Computed values

EuMg3Ge3 (Cmcm) was studied in DFT (r2SCAN), where its calculated E_gap equals 0.00 eV.
Within DFT (r2SCAN), PaRuPt2 (P4/mmm, No. 123) is found to have a cell volume per atom of 17.1 Å³/atom.
perovskite TmVO3 was studied in r²SCAN+U, where its energy offset ΔE to the next same-spin valence band equals 0.00 eV.
Within r²SCAN+rVV10, Cs5TaO4Cl2 (Amm2, No. 38) is found to have a Ta–O nearest-neighbor distance of 1.86 angstrom, a Cs–O nearest-neighbor distance of 2.93 angstrom and a Cs–Cl nearest-neighbor distance of 3.30 angstrom.
Within DFT (r2SCAN), La6RhPt2 (P21/c) is found to have an enthalpy of formation of -0.79 eV atom⁻¹.
Tl2CdMnCl6 (R-3, No. 148) was studied in r²SCAN+U+rVV10, where its E above hull equals 25 meV/atom, its crystallographic density Dx equals 5.09 g/cc and its spin-orbit-corrected formation energy per atom equals -1.333 eV atom⁻¹.
Within DFT (r2SCAN), ZrTaMn4 (R3m, No. 160) is found to have an absorptive part of the interband relative permittivity at 3 eV of 17 and an absorptive part of the interband relative permittivity at 5 eV of 11.
Within r²SCAN+rVV10, C4H2OS4 (P21/c, No. 14) is found to have an E above hull of 284 meV/atom, a cohesive energy Ec of 4.61 eV atom⁻¹ and a crystallographic density Dx of 2.03 g/cc.